First-principles data

Task: estimate the optB88-vdW//r2SCAN+rVV10 result for an inhibitor layer of pentanenitrile (bound by BuCN → C5H8N* + ½ H2) on Cu (111), bare (1.48 nm² cell) (remark: r2SCAN+rVV10 missed its lab check on layers' densities and losses; this layer may not form).
Answer: reaction energy per added molecule (from 0 to 0.7 per nm²) 0.23 eV, reaction energy per added molecule (from 0.7 to 1.3 per nm²) 0.08 eV, reaction energy per added molecule (from 1.3 to 2 per nm²) -0.20 eV, reaction energy per added molecule (from 2 to 2.7 per nm²) -0.02 eV, reaction energy per added molecule (from 2.7 to 3.4 per nm²) -0.17 eV and reaction energy per added molecule (from 3.4 to 4 per nm²) 0.42 eV

Q: What does optB88-vdW on rev-vdW-DF2 geometries give for an ordered monolayer of the sulfonic acid C4H10O3S (R-SO3H → RSO3* + H*, R = butyl, H* on a surface anion) on bare monoclinic HfO2(001) (remark: not checked against measurements; a small difference, which magnifies errors; at one density or more, includes a rearrangement of the surface)?
A: The reaction energy per added molecule (on going from 2.53 to 3.79 per nm², negative if favourable) is -3.1 eV.

Q: What does RPBE//r2SCAN+rVV10 give for an inhibitor layer of thiophene (bound by thiophene → C4H4S*) on Mo (110), bare (1.54 nm² cell) (remark: r2SCAN+rVV10 missed its lab check on layers' densities and losses; a denser layer of further products may form)?
A: The reaction energy per added molecule (from 2 to 2.6 per nm²) is -2.14 eV.

Task: estimate the optB88-vdW//r2SCAN+rVV10 result for an inhibitor layer of chlorotrimethylsilane (bound by SiMe3Cl + H* → SiC3H9* + HCl) on amorphous SiO2 surface with an OH density of 4.1 nm⁻² (1.45 nm² cell) (remark: r2SCAN+rVV10 missed its lab check on layers' densities and losses; one patch of a glass that a learned potential made; the slab has a lower form; this layer may not form).
Answer: reaction energy per added molecule (from 0 to 0.7 per nm²) -0.46 eV, reaction energy per added molecule (from 0.7 to 1.4 per nm²) -0.47 eV, reaction energy per added molecule (from 1.4 to 2.1 per nm²) -0.33 eV, reaction energy per added molecule (from 2.1 to 2.8 per nm²) -0.07 eV and reaction energy per added molecule (from 2.8 to 3.4 per nm²) 0.14 eV

Task: estimate the optB88-vdW on rev-vdW-DF2 geometries result for an ordered monolayer of the phosphonic acid C10H6F17O3P (R-PO(OH)2 → RPO3H* + ½ H2, R = 1H,1H,2H,2H-perfluorodecyl) on bare W(110) (remark: not checked against measurements; a small difference, which magnifies errors).
Answer: reaction energy per added molecule (on going from 2.36 to 2.83 per nm², negative if favourable) -3.3 eV and reaction energy per added molecule (on going from 2.83 to 3.54 per nm², negative if favourable) -4.9 eV

Q: What does r2SCAN+rVV10 on rev-vdW-DF2 geometries give for an ordered monolayer of the phosphonic acid C4H11O3P (R-PO(OH)2 → RPO3* + H2, R = butyl) on bare (0001)-oriented ruthenium surface (remark: not checked against measurements; a small difference, which magnifies errors)?
A: The reaction energy per added molecule (on going from 3.17 to 3.97 per nm², negative if favourable) is -2.6 eV and the reaction energy per added molecule (on going from 3.97 to 4.54 per nm², negative if favourable) is -2.1 eV.